Within r2SCAN, Fr2AsOCl5 (No. 107) is found to have a theoretical band gap of 1.36 eV. Within r2SCAN, Li2GeSiS4 (No. 42) is found to have an energy of formation of -0.94 eV per atom. Within r2SCAN, CaInO2I (No. 12) is found to have a lowest optical phonon at the zone centre (negative if imaginary) of 47.59 cm⁻¹. Within HSE06, AgGaSeTe (No. 9) (pressurized to 3 GPa) is found to have a lattice constant a of 8.634 Å, a lattice constant b of 8.635 Å, a lattice constant c of 7.031 Å, a density of 6.030 g/cm³, a mean distance to the nearest neighbour of 2.502 Å and a shortest distance from Ga to its first shell of neighbours of 2.406 Å. Within r2SCAN, CV2 (No. 164) (uniaxial ε_[0001] = +3%, ε⊥ = 0) is found to have a lowest optical phonon at the zone centre (negative if imaginary) of 209.6 cm⁻¹. ZnV2O6 (No. 38) was studied in r2SCAN, where its mean electron mass equals 1.77 electron masses. CdPt2Si2 (No. 12) (with the lattice vectors of MgPt2Si2) was studied in rev-vdW-DF2, where its density of states within about 0.2 eV of the Fermi level equals 0.335 states/eV per atom. Within PET-MAD-S 1.6 (machine-learned potential), MoW2N3 (No. 8) is found to have an energy of formation of -0.28 eV per atom. Ti2NbSi2 (No. 127) (uniaxial strain ∥ [110]: -1.5%) was studied in r2SCAN, where its density of states within about 0.2 eV of the Fermi level equals 0.445 states/eV per atom, its energy relative to the unstrained cell equals 3.191 meV/atom and its uniaxial stress, positive in tension equals -4.358 GPa. Within HISS, Ba4CuAuO4Cl2 (No. 12) is found to have a theoretical band gap of 4.00 eV. Within MACE-MPA-0 (machine-learned potential), antiperovskite Co3MgC is found to have a lowest optical phonon at the zone centre (negative if imaginary) of 128.7 cm⁻¹. Within RPA@r2SCAN, BN (F-43m) is found to have an energy of formation of -1.31 eV per atom. As measured, it has a formation enthalpy of -266.8 kJ/mol (cubic (c-BN), 298 K, fluorine combustion calorimetry). Within optB88-vdW, In3GaTeS3 (No. 6) is found to have an energy of formation of -0.57 eV per atom. PbMg4Te2SSe2 (Cm) was studied in PBEsol, where its energy of formation equals -0.94 eV per atom. Within r2SCAN, CsOsF6 (R-3) (-3% uniaxial strain along [1-100]) (remark: doubtful: two programs disagree under PBEsol) is found to have a volume of 17.5 Å³ per atom. CaAg2SeTe (No. 156) was studied in PBEsol (remark: without LO-TO splitting), where its top optical phonon equals 182 cm⁻¹.